Calculated properties

HSE06 run on NaCrPo2 (space group P-3m1) finished: calculated Eg (one spin channel) = 2.27 eV